Simulation summary

Si DB backed by three C atoms near the 4H-SiC(1-100)/SiO2 interface, 0.4 Å on the 4H-SiC side of interface 2 by HSE06 hybrid DFT (remark: one site in one model; this method missed its lab check) → isotropic part of the 29Si hyperfine tensor at the atom with the largest spin, charge state 0 -618.6 MHz
normal near-interfacial Si-Si bond (Cl added) in SiO2-on-Si(001) model 2, 1.9 Å on the silicon side of interface no. 1 by HSE06 hybrid DFT (remark: one site in one model; this method missed its lab check) → isotropic part of the 29Si hyperfine tensor at the atom with the largest spin, charge state 0 -474.6 MHz